Simulation summary

Compound	Space group	Case	Theory	Result
In0.5Ga1.5O3	R-3c	random alloy	r2SCAN meta-GGA	average volume per atom 10.4 Å^3/atom
yttrium pyrosilicate (Y2Si2O7)	Pnma, No. 62	(1 0 0)-oriented surface, top layer 2 O, then Si, from the bulk band edges	HSE06 hybrid DFT	valence band maximum below the vacuum level 9.15 eV